- Σ83 (992)[1-10] symmetric tilt grain boundary in bcc W: PBEsol + Landauer transport (remark: the same calculation in r2SCAN missed its lab check) specific resistance 1.14 fΩ m², mean electron reflection probability 50.4 %, Landauer conductance per area 0.4438 ×10¹⁵ S/m²